## MnFe$_2$Co$_3$ (space group Cmmm)
DFT-PBE results
crystal density: 8.122 g/cm3
mean nearest-neighbour distance: 2.465 Å
a-axis length: 4.047 Å
unit-cell parameter b: 12.15 Å
length of lattice vector c: 2.856 Å
mean distance d$_{avg}$ of the 12 nearest atoms from the Co site: 2.601 Å

## ordered PbTi$_{0.5}$Zr$_{0.5}$O$_3$ (space group P4/mmm)
DFT-PBE results
crystal density: 7.955 g/cm3
mean nearest-neighbour distance: 2.173 Å
a-axis length: 5.746 Å
length of lattice vector c: 4.106 Å
mean distance d$_{avg}$ of the 6 nearest atoms from the Zr site: 2.083 Å

## YGa$_4$N$_5$ (space group R$\bar{3}$m)
DFT-PBEsol results
crystal density: 6.996 g/cm3
mean nearest-neighbour distance: 2.164 Å
a-axis length: 3.103 Å
length of lattice vector c: 37.39 Å
mean distance d$_{avg}$ of the 6 nearest atoms from the Ga site: 2.154 Å

## Ta$_2$HfSi$_6$ (space group C222)
DFT-PBEsol results
crystal density: 8.866 g/cm3
mean nearest-neighbour distance: 2.586 Å
a-axis length: 4.823 Å
unit-cell parameter b: 8.300 Å
length of lattice vector c: 6.633 Å
mean distance d$_{avg}$ of the 10 nearest atoms from the Hf site: 2.724 Å

## Ta$_2$MoN$_3$ (space group P$\bar{6}$2m)
DFT-PBE results
crystal density: 12.19 g/cm3
mean nearest-neighbour distance: 2.070 Å
a-axis length: 5.197 Å
length of lattice vector c: 2.911 Å
mean distance d$_{avg}$ of the 3 nearest atoms from the Mo site: 2.021 Å

## CdHgTe2 (space group R-3m)
DFT-PBEsol results
crystal density: 8.687 g/cm3
mean nearest-neighbour distance: 2.997 Å
a-axis length: 4.242 Å
length of lattice vector c: 20.90 Å
mean distance d$_{avg}$ of the 6 nearest atoms from the Cd site: 2.988 Å

## ordered Sn$_{0.5}$Ge$_{0.5}$Te (space group R$\bar{3}$m)
DFT-PBE results
crystal density: 6.229 g/cm3
mean nearest-neighbour distance: 3.063 Å
a-axis length: 4.376 Å
length of lattice vector c: 21.53 Å
mean distance d$_{avg}$ of the 6 nearest atoms from the Te site: 3.101 Å

## Pb$_3$Hf$_2$ZrO$_9$ (space group P4/mmm)
DFT-r2SCAN results
crystal density: 9.517 g/cm3
mean nearest-neighbour distance: 2.232 Å
a-axis length: 4.133 Å
length of lattice vector c: 12.40 Å
mean distance d$_{avg}$ of the 6 nearest atoms from the Zr site: 2.074 Å